Calculated properties

At the r2SCAN level, the (101) surface of Zr2CoGa8 in P4/mmm (no spin) shows a work function of 4.15 eV.

According to r2SCAN, the (100) facet of TiTl5F9 in Pmc21 has a surface energy of 0.20 J/m².

At the r²SCAN+U level, the (121) facet of InFeO3 in Pnma shows an ionization potential of 6.45 eV.

According to r²SCANh, aluminum niobate (AlNbO4) in I41md has a volume of 10.2 Å³ per atom.

At the Boltzmann equation in PET-MAD, on a structure that the potential relaxed and DFT didn't level, Ge5Si7As2 in P3m1 (temperature: 300) shows a mean lattice thermal conductivity at 300 K by the Boltzmann equation in a learned potential of 46.57 W/(m K), a lattice thermal conductivity in its best direction at 300 K by the Boltzmann equation in a learned potential of 67.09 W/(m K), a lattice thermal conductivity in its worst direction at 300 K by the Boltzmann equation in a learned potential of 5.52 W/(m K), a ratio of the best direction's lattice thermal conductivity to the worst's at 300 K by the Boltzmann equation in a learned potential of 12.15, a mean lattice thermal conductivity with one isotope of each element at 300 K by the Boltzmann equation in a learned potential of 54.81 W/(m K) and a mean width of the phonons, as a share of their frequency, at 300 K by the Boltzmann equation in a learned potential of 0.27 %.

At the r2SCAN level, Fe3Sb in Pmmn shows a bulk modulus of 45 GPa.

According to Boltzmann equation in PET-MAD, on a structure that the potential relaxed and DFT didn't, Ga2CdSiP4 in I-42m (temperature: 300) has a mean lattice thermal conductivity at 300 K by the Boltzmann equation in a learned potential of 19.48 W/(m K), a lattice thermal conductivity in its best direction at 300 K by the Boltzmann equation in a learned potential of 20.59 W/(m K), a lattice thermal conductivity in its worst direction at 300 K by the Boltzmann equation in a learned potential of 17.25 W/(m K), a ratio of the best direction's lattice thermal conductivity to the worst's at 300 K by the Boltzmann equation in a learned potential of 1.19, a mean lattice thermal conductivity with one isotope of each element at 300 K by the Boltzmann equation in a learned potential of 20.18 W/(m K) and a mean width of the phonons, as a share of their frequency, at 300 K by the Boltzmann equation in a learned potential of 0.79 %.

According to evGW0 from r²SCAN, rock-salt calcium telluride has a least direct gap by evGW0 of 4.67 eV.

At the HSE06 level, OsKCl6 in R-3 shows a calculated band gap of 2.15 eV.

At the AMSET without the carriers' screening of phonons (r²SCAN's bands fitted to HSE06's, with spin-orbit coupling) level, Zn5Te4S in Imm2 shows a mobility of electrons at 600 K by AMSET of 152 cm²/(V s), a peak power factor with electrons at 600 K by AMSET of 4.7 μW/(cm K²), a Seebeck coefficient with 10¹⁹ electrons per cm³ at 600 K by AMSET of -165 μV/K, a peak figure of merit with electrons at 600 K for an assumed lattice of 0.24, a mobility of electrons at 600 K by AMSET along the second-best axis of 155 cm²/(V s) and a rate at which polar phonons scatter electrons in the pure crystal at 600 K of 62.2 per ps.

At the HSE06 level, RuPbBa3O6 in R-3c shows a calculated band gap of 1.70 eV.

At the Boltzmann equation in PET-MAD, on a structure that the potential relaxed and DFT didn't level, Mg2TeSe in I-42d (temperature: 300) shows a share of the lattice thermal conductivity that is tunnelling between modes at 300 K by the Boltzmann equation in a learned potential of 1.26 %, a share of the heat-carrying phonons' scattering that is by four-phonon collisions at 300 K by the Boltzmann equation in a learned potential of 14.1 %, a free path beyond which half of the heat is carried at 300 K by the Boltzmann equation in a learned potential of 122.3 nm, a lattice thermal conductivity along a at 300 K by the Boltzmann equation in a learned potential of 11.86 W/(m K), a lattice thermal conductivity along b at 300 K by the Boltzmann equation in a learned potential of 11.86 W/(m K) and a lattice thermal conductivity along c at 300 K by the Boltzmann equation in a learned potential of 10.88 W/(m K).

At the PBEsol, with the gap widened to HSE06's level, tungsten sulfoselenide (WSeS) in P-6m2 (carriers: holes) shows an electronic permittivity with the gap widened to HSE06's of 11.7 and a static permittivity with the gap widened to HSE06's of 11.8.

At the r²SCAN+rVV10 level, Ga2SrGe2As2 in R-3m shows a density of 5.24 g/cm³, an energy above competing phases of 3 meV/atom and a cohesive energy of 3.74 eV/atom.

At the the bands' velocities (r²SCAN, with PBEsol's spin-orbit correction) level, TaHfSc2CN3 in P4mm (spin-orbit: if heavy) shows a plasma energy in r2SCAN, with any correction for spin-orbit coupling of 5.04 eV.

According to r2SCAN, Al2SiO5 in Pmmn has an electronic permittivity by r2SCAN of 2.90.

At the r²SCAN, at 300 K with vibrations level, MnLaAsO6 in P312 shows a volume at 300 K with vibrations by r2SCAN of 12.33 Å³ per atom.

According to r2SCAN, the (110) facet of BeRu4TiSi2 in I41/amd has a surface energy of 2.54 J/m².

According to an independent-particle absorption spectrum (r²SCAN+rVV10, shifted to HSE06's gap), MgErRbBr6 in P312 (gap: HSE06, wavelength: 589, thickness: 500) (remark: 4f levels left out) has a calculated height of the onset of absorption above the band gap of 0.02 eV, a refractive index at 589 nm of 1.74 and a birefringence at 589 nm of 0.011.

At the r2SCAN level, In2Cu2Se3S in C2 shows a density of 5.49 g/cm³, an energy above competing phases of 2 meV/atom and a cohesive energy of 3.47 eV/atom.

At the r2SCAN level, the (0001) facet of Nb3Li2N4 in R-3m shows a surface energy of 0.34 J/m².

According to r²SCAN+U, MnV5O12 in C2 has a lowest optical vibration at Γ of 81 cm⁻¹.

At the HSE06 level, Cu3GeTa2NbO11 in C2/c shows a lattice thermal conductivity in its best direction at 300 K by the Boltzmann equation in HSE06 of 2.92 W/(m K).

At the a model fitted to full electron-phonon transport (PBEsol, on bands fitted to HSE06's) level, TlErSe2 in R-3m shows a best power factor with electrons, as a mean over directions, by a model fitted to full matrix elements of 10 μW/(cm K²).